compound; system; functional; remark; result
a-InGaZnO4 (cooling rate 3 K/ps); O atom (neighbours Ga at 1.84 Å (which has 4 O), Zn at 1.99 Å (4 O), Zn at 2.05 Å (4 O), Zn at 2.10 Å (4 O)), defect-free, melt-quenched sample 3, broadened by 1 eV, energy scale aligned to the experimental peak of ZnO; r2SCAN with a full core hole; "not checked against measurements; a learned potential made the glass"; "absolute height of the 1st of 3 peaks in the oxygen K-edge absorption spectrum 1.30 Mb; σ_peak (O K-edge, 2nd of 3 peaks) 0.97 Mb; O K-edge NEXAFS cross section at the 3rd of 3 maxima 0.49 Mb"
4H-silicon carbide; point defect Te_C, 4H polytype, quasicubic carbon site, +2 charge state, defect density 1 × 10²⁰ cm⁻³, without phonon-electron scattering; r2SCAN + T-matrix and Boltzmann transport; "this method missed its lab check on dopants that give free carriers; the defect's scattering is probably a little low"; "mean phonon-defect scattering rate τ⁻¹ at a frequency of 2 THz 2.3 ns⁻¹; mean phonon-defect scattering rate τ⁻¹ at a frequency of 3 THz 50 ns⁻¹; mean phonon-defect scattering rate τ⁻¹ at a frequency of 4 THz 540 ns⁻¹; mean phonon-defect scattering rate τ⁻¹ at a frequency of 6 THz 80 ns⁻¹; mean phonon-defect scattering rate τ⁻¹ at a frequency of 8 THz 100 ns⁻¹; mean phonon-defect scattering rate τ⁻¹ at a frequency of 12 THz 140 ns⁻¹"
clean C54-TiSi2(001); "MoCl5 adsorbed on a full inhibitor layer of trimethoxy(propyl)silane (bound by Si(nPr)(OMe)3 → SiC5H13O2* + CH3O*; 1.3 per nm²), less one molecule per cell,, 1.57 nm² supercell, gas pressure 10 Pa"; transition-state theory on rev-vdW-DF2//r2SCAN+rVV10; "not checked against measurements; the slab has a lower form; with estimated vibrations"; base-10 logarithm of the equilibrium fractional coverage of the intact adsorbate at 400 °C, without reactions 0.0
wurtzite AlN; (0001) film at -3% biaxial strain; r2SCAN; not checked against measurements; "κ_⊥ (static, perpendicular to c, fixed strain) 7.35; static dielectric constant along c at fixed strain 8.69"
gaseous ZnMe2(NMe3)⁺; doublet, cation of: dimethyl(trimethylamine)zinc; ωB97X-D3(BJ); -; "shortest centre–ligand Zn–C bond distance 1.953 Å; max. central atom-ligand distance d(Zn-C) 2.248 Å; Zn–N distance 2.014 Å; angle C-Zn-C 102 degrees; smallest C–Zn–N bond angle 108 degrees; largest C–Zn–N bond angle 151 degrees"
RhCl(PF3)* → RhCl* + PF3* on Rh(111) precovered with 6.0 Cl atoms/nm²; slab cell with a surface area of 1.01 nm²; rev-vdW-DF2; "this method puts whole depositions too far uphill; the layer rearranges into a higher form than its reference, and a lower one may exist; an adsorbed state may be short-lived"; reaction energy relative to isolated adsorbed species, without coadsorbate interactions -0.25 eV
[MoO2(C3H3O4)(OH)(H2O)](aq) + C3H4O4(aq) = [MoO2(C3H3O4)2(H2O)](aq) + H2O; ligand, in any protonation state: malonate; ωB97M-V/SMD//B3LYP-D4 with no outer waters; not checked against measurements, and ωB97M-V/SMD's mean absolute error on binding constants is 8.1 log units; "log K at 25 °C -2.0; standard Gibbs free energy of reaction at 25 °C 11.2 kJ/mol"
monoclinic HfO2(010) between TiN(001) electrodes; "Ti atom (bonded to 1 O at 2.07 Å and 5 N at 2.08 to 2.14 Å; bonded to the added O; in the electrode's outer plane) at interstitial O (2.1 Å into the monoclinic HfO2(010) from the electrode's outer plane) in a stack"; r2SCAN; "one small model of the interface; the stack has a lower, rebuilt form; includes a wider rearrangement of the stack; atoms move off their sites"; ground-state Bader charge of Ti 1.94 e
orthorhombic (Pca2_1) Hf0.5Zr0.5O2(001) ferroelectric capacitor with W(110) electrodes at zero bias; 8 cation planes thick, ordered alloy, bcc W strained to fit the film, abrupt single-domain model, polarization counted from cubic fluorite, with 1 O added for each outermost cation at its top interface, polarized toward the top interface; PBEsol on r2SCAN+rVV10 geometries; not checked against measurements; out-of-plane electric field in the film (negative when opposite to the polarization) -0.3 MV/cm
the gas-phase dissociative ionization e⁻ + InCl2(OSiH3) → InCl2 + SiH3O⁺ (rearranged) + 2 e⁻; -; B2GP-PLYP-D3(BJ)//ωB97X-D3(BJ); not checked against measurements; reaction threshold energy from thermochemistry at 0 K 9.83 eV
α-gallium oxide; point defect Ti_Ga; r2SCAN; this charge state isn't settled; "closest titanium–oxygen distance, charge state 0 1.92 Å; off-center displacement of Ti (charge state 0) 0.04 Å"
amorphous In-Ga-Zn-O (In:Ga:Zn = 4:2:3); Ga atom (bonded to 4 O at 1.84 to 1.88 Å), defect-free, melt-quenched sample 2; LAK on r2SCAN geometries; "such values missed their lab check; a learned potential made the glass"; ⁷¹Ga QCC (C_Q) -8.3 MHz